DFT results

MgZr2Sn in I4/mmm by r²SCAN => cell parameter a 4.363 Å, c-axis length 9.109 Å, ρ_calc 6.235 g/cc, mean nearest-neighbour distance 3.085 Å, minimum atomic pair distance r_min 3.085 Å
SrAu3Ag2 in P6/mmm by r²SCAN => cell parameter a 5.645 Å, c-axis length 4.629 Å